Simulation summary

Task: estimate the PBE0-D3(BJ) result for gaseous Al(OAc)3.
Answer: coordination bond length Al-O, central atom to ligand 1.917 Å, partial charge on the central Al from IAO population analysis 1.44 e and Bader partial charge on the Al centre 2.56 e

Task: estimate the ωB97X-D3(BJ) result for gaseous Al(OMe)3 (name: trimethoxoaluminium).
Answer: central atom–ligand distance d(Al–O) 1.684 Å and ∠O–Al–O 120 degrees

Q: What does ωB97X-D3(BJ) give for an intermediate of the gas-phase ligand exchange Al(CH3CH(CH3)O)(CH3)2 + BH3 → AlH(CH3)2 + BH2OCH(CH3)2 (total spin 0, having both the existing and the new bonds)?
A: The scissile Al–O bond distance is 1.82 Å, the Al-O MBO (bond broken on reaction) is 0.68, the scissile B–H bond distance is 1.30 Å, the B-H MBO (bond broken on reaction) is 0.60, the Al-H bond distance (bond that forms during the reaction) is 1.79 Å and the Mayer bond order of the new Al–H bond made by the reaction is 0.38.

Q: What does ωB97X-D3(BJ) give for gaseous Al(OH2)⁺ (singlet, cation of: aquaaluminium)?
A: The d(Al–O) is 2.067 Å.